Calculated properties

Crystal; Symmetry; Functional; G_VRH [GPa]; Hill Young's modulus E_H [GPa]; Elastic stiffness constant C11 [GPa]; Elastic stiffness constant C12 [GPa]; Elastic stiffness constant C13 [GPa]; Elastic stiffness constant C33 [GPa]
trigonal Co2NiCu3; P3m1, no. 156; EAM (force field); 60.37; 158.5; 242.2; 120.5; 71.09; 261.1